## reaction Al(C2H5)2(EtCp)* → Al(C2H5)(EtCp)* + C2H5* on Al-terminated Ni2Al3(10-11)
RPBE//rev-vdW-DF2 results
remark: an adsorbate's ring lies on the surface, and has nearly left its metal
barrier height from the adsorbed reactant to the transition state: 0.86 eV

## reaction Ru(chd)(CO)3* → Ru(CO)3* + chd* on Al-terminated RuAl(100) precovered with 1.2 chd per nm², 1.61 nm² cell, chd: 1,3-cyclohexadiene
rev-vdW-DF2 results
remark: this method missed its lab check on clean surfaces' barriers; a lower path may have been missed; DFT didn't follow the whole path
barrier height from the adsorbed reactant to the transition state: 0.66 eV

## reaction Al(CH3CH(CH2)CH3)3* → Al(CH3CH(CH2)CH3)2* + CH3CH(CH2)CH3* on Al/Cu-terminated θ-CuAl2(101)
optB88-vdW//rev-vdW-DF2 results
remark: the same calculation in rev-vdW-DF2 missed its lab check
barrier height from the adsorbed reactant to the transition state: 0.09 eV
ETS relative to the gas-phase reactant: -1.22 eV

## bond-breaking step HCOOH* → HCOO* + hydrogen adatom on ruthenium (0001) with a preadsorbed C2H5 density of 4.9 nm⁻², 1.02 nm² cell
RPBE//rev-vdW-DF2 results
remark: the layer has a lower arrangement that the search missed; the search may have missed a lower arrangement of the layer; the reactant is unbound in this method, so this means little
barrier height from the adsorbed reactant to the transition state: 0.52 eV

## reaction Nb(CH3)3Cl2* → Nb(CH2)(CH3)2Cl2* + H* on Si-terminated NbSi2(10-12) precovered with 3.3 N(CH3)2 per nm², 1.53 nm² cell
rev-vdW-DF2 results
remark: this method missed its lab check on clean surfaces' barriers; the layer rearranges into a higher form than its reference, and a lower one may exist; the search may have missed a lower arrangement of the layer
barrier height from the adsorbed reactant to the transition state: 0.47 eV
ETS relative to the gas-phase reactant: -0.40 eV
difference in gas-referenced transition-state energy between the covered and clean surfaces (covered − clean): 0.83 eV

## SiH3CH3(ads) → SiH2CH3(ads) + H(ads) on tetragonal MoSi2(110) (Mo/Si termination)
optB88-vdW//rev-vdW-DF2 results
remark: the same calculation in rev-vdW-DF2 missed its lab check; an earlier saddle may be higher
barrier height from the adsorbed reactant to the transition state: 0.01 eV
ETS relative to the gas-phase reactant: -1.20 eV

## elementary step SiH3Cl* → SiH3* + Cl* on the Si termination of Mo3Si(110) at 7.4 nm⁻² Br precoverage, 1.35 nm² cell
r2SCAN+rVV10//rev-vdW-DF2 results
remark: the same calculation in rev-vdW-DF2 missed its lab check on clean surfaces' barriers; the layer rearranges into a higher form than its reference, and a lower one may exist
barrier height from the adsorbed reactant to the transition state: 1.25 eV
ETS relative to the gas-phase reactant: 0.98 eV

## the reaction Ti(N(CH3)2)2Cl2* → Ti(CH3NCH2)(N(CH3)2)Cl2* + H* on Al-terminated Al3Ti(110) precovered with 8.6 Cl per nm², 1.4 nm² cell
r2SCAN+rVV10//rev-vdW-DF2 results
remark: the same calculation in rev-vdW-DF2 missed its lab check on clean surfaces' barriers; the surface itself rearranges; may include a further rebuilding of the surface; the layer is metastable
barrier height from the adsorbed reactant to the transition state: 1.39 eV
ETS relative to the gas-phase reactant: 0.72 eV

## CH3C(C)NCCH2* → CH3CC* + CH2CN* on the Al/Cu-terminated η2-CuAl(001) surface, indexed with b < c < a
rev-vdW-DF2 results
remark: this method missed its lab check
barrier height from the adsorbed reactant to the transition state: 1.38 eV

## Si2Cl6 decomposition (Si2Cl6* → 2 SiCl3*) on Si-terminated CoSi2(111) predosed with 1.8 PF3 per nm², 1.12 nm² cell
r2SCAN+rVV10//rev-vdW-DF2 results
remark: the same calculation in rev-vdW-DF2 missed its lab check on clean surfaces' barriers; a lower path, on which other bonds change too, may exist; only an estimate, as no saddle converged
barrier height from the adsorbed reactant to the transition state: 2.34 eV
ETS relative to the gas-phase reactant: 1.70 eV

## elementary step SiH3N(CH3)2* → N(CH3)2* + SiH3* on the Si-terminated tetragonal WSi2(112) slab bearing 14.5 additional Si adatoms per nm², 1.24 nm² cell
rev-vdW-DF2 results
remark: this method missed its lab check on clean surfaces' barriers; the search may have missed a lower arrangement of the layer
barrier height from the adsorbed reactant to the transition state: 0.49 eV
ETS relative to the gas-phase reactant: -0.66 eV
difference in gas-referenced transition-state energy between the covered and clean surfaces (covered − clean): 0.05 eV

## elementary step C2H4* → 2CH2* on the Rh(100) surface
rev-vdW-DF2 results
remark: this method missed its lab check
barrier height from the adsorbed reactant to the transition state: 1.16 eV
ETS relative to the gas-phase reactant: -0.27 eV

## Al(C2H5)3* → Al(C2H5)2* + C2H5* step on a mixed Al/Sc-terminated Al3Sc(111) slab carrying 2.5 co-adsorbed acac per nm², 2.03 nm² cell, acac: acetylacetonate
optB88-vdW//rev-vdW-DF2 results
remark: the same calculation in rev-vdW-DF2 missed its lab check on clean surfaces' barriers; the layer rearranges into a higher form than its reference, and a lower one may exist
barrier height from the adsorbed reactant to the transition state: 0.62 eV

## surface reaction CCHCHCHCO_ads → CHCHCHC_ads + CO_ads over Ir(100)
rev-vdW-DF2 results
remark: this method missed its lab check
barrier height from the adsorbed reactant to the transition state: 0.25 eV

## SiH2I2* → SiH2I* + I* step on a CoSi(100) slab with Co/Si termination and 0.6 iPr-dad per nm² already adsorbed, 1.56 nm² cell, iPr-dad: 1,4-diisopropyl-1,4-diazabutadiene
r2SCAN+rVV10//rev-vdW-DF2 results
remark: the same calculation in rev-vdW-DF2 missed its lab check on clean surfaces' barriers; an adsorbed state may be short-lived; it may split as it lands; the slab's lower magnetic state isn't used
barrier height from the adsorbed reactant to the transition state: 0.12 eV

## Ti(CH3)2* → Ti(CH3)* + CH3* on the Si-terminated C49-TiSi2(021) surface (a < c < b)
optB88-vdW//rev-vdW-DF2 results
remark: the same calculation in rev-vdW-DF2 missed its lab check; a bond is so stretched that an adsorbate may be little more than its pieces
barrier height from the adsorbed reactant to the transition state: 0.01 eV

## bond-breaking step CH3CH(CH3)OH* → CH3CH(CH3)O* + hydrogen adatom on molybdenum (110) with a preadsorbed (CH3)3CN density of 2.9 nm⁻², 1.75 nm² cell
optB88-vdW//rev-vdW-DF2 results
remark: the same calculation in rev-vdW-DF2 missed its lab check on clean surfaces' barriers
barrier height from the adsorbed reactant to the transition state: 0.25 eV

## reaction Zr(CH3O)(MeCp)(CH3)* → Zr(CH3O)(CH3)* + (MeCp)* on Al-terminated D023-ZrAl3(110)
RPBE//rev-vdW-DF2 results
remark: the barrier may be too low, as DFT didn't follow the whole path; a much lower path may exist
barrier height from the adsorbed reactant to the transition state: 1.36 eV

## SiH3Cl(ads) → SiH2Cl(ads) + H(ads) on Si-terminated IrSi(011), axes b < a < c, at an Ir precoverage of 19.1 nm⁻², 1.57 nm² cell
r2SCAN+rVV10//rev-vdW-DF2 results
remark: the same calculation in rev-vdW-DF2 missed its lab check on clean surfaces' barriers; it may split as it lands; the saddle is mainly another motion than the bond's breaking
barrier height from the adsorbed reactant to the transition state: 0.13 eV

## surface reaction HfF(a) → Hf(a) + F(a) on Si-terminated HfSi(210), indexed with b < c < a
r2SCAN+rVV10//rev-vdW-DF2 results
remark: the same calculation in rev-vdW-DF2 missed its lab check
barrier height from the adsorbed reactant to the transition state: 1.58 eV

## the reaction Hf(cyclo[CCHCHCHCH])Cl* → Hf(cyclo[CCHCHCHCH])* + Cl* on Hf/N-terminated HfN(100)
optB88-vdW//rev-vdW-DF2 results
remark: the same calculation in rev-vdW-DF2 missed its lab check
barrier height from the adsorbed reactant to the transition state: 1.17 eV

## the reaction NH2* → NH* + H* on Sc/Si-terminated ScSi(010) (axes c < a < b)
optB88-vdW//rev-vdW-DF2 results
remark: the same calculation in rev-vdW-DF2 missed its lab check
barrier height from the adsorbed reactant to the transition state: 1.96 eV

## the reaction Al(CH3)2(Cp)* → Al(CH3)(Cp)* + CH3* on Al/Rh-terminated RhAl(110)
r2SCAN+rVV10//rev-vdW-DF2 results
remark: the same calculation in rev-vdW-DF2 missed its lab check; an adsorbate's ring lies on the surface, and has nearly left its metal
barrier height from the adsorbed reactant to the transition state: 0.13 eV

## Si2Cl6* → SiCl2SiCl3* + Cl*, Ni/Si-terminated NiSi(111), 1.9 Me-amd nm⁻² precoverage, 1.54 nm² cell, Me-amd: N,N'-dimethylacetamidinate
RPBE//rev-vdW-DF2 results
remark: the search may have missed a lower arrangement of the layer; the reactant is unbound in this method, so this means little
barrier height from the adsorbed reactant to the transition state: 0.88 eV